- O2 adsorbed on bare WC(0001), ending in W, coverage 1.14 per nm², intact: vdW-DF2 (remark: at best metastable, as a reacted form is lower in r2SCAN+rVV10) shortest bond from adsorbate O to surface W 1.90 Å